Simulation summary

Within r2SCAN meta-GGA, Ba2CoGa [R3m] is found to have a cell volume per atom of 35.6 A^3/atom.